DFT results

At the r2SCAN+rVV10 level, the band of the antisymmetric deformation of CH3 bonded to Al (4 modes per cell) at the reacting site after the step O-SiMe3* + AlMe3 → O-AlMe2* + SiMe4 (earlier: SiMe3(NMe2) binds at O-H and loses NMe2 as HNMe2) on alpha-cristobalite SiO2 (101) surface carrying 4.9 × 10¹⁴ single silanols/cm² (slab model with a cell area of 1.6 nm²) (remark: not checked against measurements; the product may have lower forms) shows an infrared intensity (per cell, field normal to the surface) of 1.9 km/mol.